formula; symmetry; system; functional; remark; result; experiment
TiPt; Pm3̄m; cell parameters taken from HfPt; WC; -; "DOS near E_F (about ±0.2 eV) 1.579 states/eV per atom; average band velocity magnitude at E_F 3.513 10⁵ m/s"; -
SnSi7C8; Pm; -0.75% biaxial strain in the (001) plane; DFT-PBE; -; computed band gap E_g 1.41 eV; -
indium antimonide; P6̄m2; -; DFT-PBEsol; -; DOS near E_F (about ±0.2 eV) 0.483 states/eV per atom; -
ordered Ge₀.₅Sn₀.₅Se₂; -; two-dimensional structure, cell parameters taken from ZrSnSe₄; hybrid DFT (HSE06); -; VBM depth below vacuum 6.35 eV; -
ScAl₂B₅N₈; Cm; -; PBE0; -; computed lowest direct bandgap 4.795 eV; -
Sc5InN6; P2/m; -1% uniaxial strain along [010]; DFT (r2SCAN); -; electron effective mass 0.31 m_e; -
NaNbO₂S; P4/mmm; at 20 gigapascals; DFT-PBEsol; -; volumetric strain -10.66 %; -
GeSiN2O; P21; +1.5% biaxial strain in the (010) plane; MACE-MPA-0 (machine-learned potential); -; "strain energy 4.229 meV atom⁻¹; average in-plane stress (σ_xx + σ_yy)/2 (tensile > 0) 3.450 GPa"; -
zirconia; P4₂/nmc; (001) plane strained biaxially by -1.5%; PW91; -; computed lowest direct bandgap 4.225 eV; ZrO2 (tetragonal, P42/nmc): smallest direct gap 5.87 eV (film, nanostructure, 5 nm layers in Al2O3 nanolaminate, Al2O3 absorption subtracted, optical transmission and reflection)
Mg₃Co₂Ga₇; C2/c; -; DFT-PBE; -; formation energy -0.24 eV atom⁻¹; -
Ga₂AlP₂As; P3m1; -; MACE-MPA-0 (machine-learned potential); without LO-TO splitting; highest-frequency Γ mode without LO–TO splitting 418 cm⁻¹; -
barium aluminum tantalate; Fm3̄m; -; DFT-PBEsol; -; "lowest Γ-point phonon frequency excluding acoustic modes (imaginary reported as negative) 136.4 cm⁻¹; mean electronic dielectric constant ε_∞ 4.712; zero-frequency electronic refractive index (directional average) 2.171; signed birefringence (n_ε − n_ω) 0.000"; -
CdGeNSb; P3m1; -; PET-OMat-S (machine-learned potential); -; volume per atom 22.9 Å^3/atom; -
Al2PAs; R3m; +0.75% uniaxial strain along [11-20]; HSE06@PBE; -; computed lowest direct bandgap 2.817 eV; -
PdAu; R-3m; +2.4% biaxial strain in the (0001) plane, other dimensions held; DFT-PBEsol; -; "mean NN distance 2.830 Å; shortest bond length from Pd to its first coordination sphere 2.830 Å; maximum distance from Pd to its first-shell neighbors 2.885 Å"; -
Ir₂Cu₃Al₃; P6̄m2; -; DFT-PBE; -; formation energy -0.34 eV atom⁻¹; -